r2SCAN ΔSCF gives a vacancy of Ga next to a vacancy of Sb in zinc-blende GaSb [F-43m] (charge 0, atom: Sb with 4 Ga at 2.62 to 2.69 Å, 4.4 Å from the defect) (remark: such values missed their lab check, which had only other elements; one k-point can split like atoms by about 0.3 eV) an E_B(Sb 3d) − E_B(Sb 3d, perfect crystal) of 0.24 eV, an initial-state contribution to the Sb 3d core-level shift relative to the perfect crystal of 0.25 eV and a final-state contribution to the Sb 3d core-level shift relative to the perfect crystal of -0.01 eV.